Calculated properties

Ba2NdCu3O6 (#123) was studied in r2SCAN (remark: 4f moments left out), where its largest atomic moment equals 0.50 μB, its magnetisation equals 0.00 T, its size of the spin polarisation at Fermi level equals 0.0 % and its lead of parallel spins over the best other order equals -61 meV per magnetic atom. In experiments on it, the ordered moment is 0.76 μB (for Nd, along c, 0 K).